{"compound": "near-interface Ga vacancy, SiO2 on the polar faces of Al0.25Ga0.75N", "system": "3.9 Å into the Al0.25Ga0.75N from interface 2, the N face, (000-1), of Al0.25Ga0.75N against SiO2, at a site bonded to 4 N", "method": "DFT-HSE06", "remark": "one site in one model; the defect moves or rebonds away from this site; not converged with the cell's size; this method missed its lab check", "energy of the +3/+2 transition level relative to the valence-band edge of Al0.25Ga0.75N [eV]": 1.13, "EC − Et (+3/+2, Al0.25Ga0.75N) [eV]": 2.59, "(+3/+2) charge transition level above the a-SiO2 VBM [eV]": 2.06, "E_CBM(a-SiO2) − ε(+3/+2) [eV]": 5.41}